Calculated properties

Co4IrPt (space group P-3m1, #164), (10-10) surface, 11.3 Å thick film / r²SCAN / calculated VBM–CBM gap: 0.00 eV
Al7Ba3Mg2 (space group C2/m, #12), Cd-on-Mg substitution, substituted fraction x = 1/6 / MACE-MPA-0 (machine-learned potential) / substitution energy E_sub: 0.00 eV
La2RhSi3 (space group P6/mmm, #191), Ga-on-Si substitution, substituted fraction x = 1/12 / GGA-PBEsol / substitution energy E_sub: 0.55 eV
Ni2AuSn2 (space group P3m1), (11-20) surface, 4.3 Å film / HSE (remark: doubtful: it includes the strain energy of another functional's geometry) / specific surface energy: 1.06 J/m2
Ge2Sn (space group Cmcm, #63), (001) surface, 10.3-Å-thick slab passivated with hydrogen / MS-B86bl / electronic density of states near the Fermi level (within about 0.2 eV): 0.052 states/eV per atom
As3In8N5 (space group P3m1, #156), Zn-on-In substitution (site 2 of 8), substituted fraction x = 1/24 / r²SCAN+rVV10 / electronic density of states near the Fermi level (within about 0.4 eV): 0.088 states/eV per atom
Nb3Ni5Sb5 (space group C2, #5), (100) surface, 9.2 Å thick film / GGA-PBEsol (remark: doubtful: the k-mesh, or the interpolation on it, may be too coarse) / work function: 4.51 eV
BrHORb2 (space group P21/m, #11), (010) surface, 11.0 Å thick film / HISS / E_vac − E_CBM: 1.09 eV
GeN8Y6Zn (space group P-42m, #111), neutral N vacancy (next to 1 Ge), 32-atom host supercell / LC-ωPBE (remark: doubtful) / calculated largest energy gap near the Fermi level: 4.987 eV
Br6GeRbSb (space group P312, #149), neutral interstitial Li, 27-atom cell, μi = μi(pure element) / HSE (remark: doubtful: the cell's symmetry or starting geometry may have kept it from a lower structure) / E_form: -0.80 eV
ordered Cd0.875Zn0.125S0.625Se0.375 (space group P3m1, #156), neutral Cd vacancy (site 3 of 7), 48-atom host supercell / AM05 (remark: doubtful: the moment doesn't fit the electron count, so bands are partly filled on this k-mesh) / net spin magnetisation per cell: 0.861 Bohr magnetons / maximum spin magnetic moment on a single atom: 0.192 Bohr magnetons
PtTe2 (space group P-3m1), P substituting for Pt, 1 in 9 / r²SCAN (remark: doubtful) / substitution energy E_sub: 1.76 eV
BiF3 (space group Cmcm, #63), (110) surface, 13.7 Å thick film / LDA / E_vac − E_CBM: 3.17 eV
Mg2Pb2S5Sn (space group R-3m, #166) / GGA-PBEsol (remark: without LO-TO splitting) / maximum zone-center phonon frequency (no LO-TO splitting): 319 cm-1
CoS6Ti3 (space group R-3, #148), neutral Ti vacancy (site 1 of 2), 30-atom host supercell / r²SCAN / average displacement of first-nearest-neighbor atoms away from the defect site: -0.021 Å / maximum host-atom displacement: 0.087 Å
C2Cr3N2Ti (space group C2/m, #12) / GGA-PBEsol (remark: doubtful: it relaxed to a cell whose proportions differ from the given one's by over 8%) / calculated VBM–CBM gap: 0.00 eV
NiPdPt2Zr4 (space group Pm, #6) / N12 / electronic density of states near the Fermi level (within about 0.4 eV): 0.862 states/eV per atom
ordered Cd0.5Hg0.5Te (space group Pm, #6), neutral Cd vacancy (site 1 of 3), 24-atom host supercell / HSE / calculated largest energy gap near the Fermi level: 0.671 eV / calculated gap between the highest occupied and lowest unoccupied levels: 0.000 eV
AgGaOS (space group P21/c, #14) / GGA-PBEsol / formation energy: -0.90 eV atom⁻¹
Cl3RbSn (space group P21/m, #11) / HSE / cell length a: 5.905 Å / lattice constant b: 7.359 Å / c-axis lattice parameter: 8.518 Å / D_calc: 2.920 g cm⁻³ / nearest-neighbor distance averaged over all atoms: 2.693 Å / lattice angle β of the conventional cell: 107.4 deg
Al2IrLa (space group R3m, #160) / GGA-PBEsol / formation energy: -0.67 eV atom⁻¹
Ir4Ti4Zr5 (space group I4/m, #87) / GGA-PBEsol / frequency of the lowest Γ-point optical mode (negative values denote imaginary frequencies): 61.71 cm-1
AsGe2Pd6 (space group P-62m, #189) / GGA-PBEsol / electronic density of states near the Fermi level (within about 0.2 eV): 0.177 states/eV per atom
BiLaTe (space group P4/nmm, #129), P-on-Te substitution, substituted fraction x = 1/8 / BLYP / calculated gap between the highest occupied and lowest unoccupied levels: 0.000 eV
LaAl3Si (space group I4mm), In substituting for Al (5-fold site), 1 in 15 / LDA (remark: doubtful: it includes the strain energy of another functional's geometry) / substitution energy E_sub: 0.33 eV
SZr (space group P4/nmm, #129), Hf-on-Zr substitution, substituted fraction x = 1/16 / GGA-PBEsol / substitution energy E_sub: 0.46 eV
Hf2Se3 (space group R-3, #148), neutral Hf vacancy (site 1 of 3), 30-site supercell, μ_Se at the Se-rich limit / r²SCAN-L (remark: doubtful: it includes the strain energy of another functional's geometry) / E_form: -3.32 eV
ScHf4N5 (space group C2/m), O substituting for N (site 1 of 3), 1 in 15 / r²SCAN+D3(BJ)-ATM / electronic density of states near the Fermi level (within about 0.4 eV): 0.283 states/eV per atom
BaCuBi (space group I41md), (110) surface, 10.0 Å film / HISS / ionization potential (IP): 3.87 eV
HfPd2P2 (space group P-3m1), (11-20) surface, 5.8 Å film / r²SCAN / nearest-neighbor distance averaged over all atoms: 2.385 Å / slab thickness between the outermost nuclei: 4.053 Å / minimum nearest-neighbour distance: 2.290 Å
Hf6Sb2As (space group P-62m) / r²SCAN+SOC (remark: doubtful: it includes the strain energy of another functional's geometry) / formation energy: -0.63 eV atom⁻¹
Zr10Ga6C (space group P-31m), neutral B interstitial, 34-atom cell / GGA-PBEsol / electronic density of states near the Fermi level (within about 0.4 eV): 0.760 states/eV per atom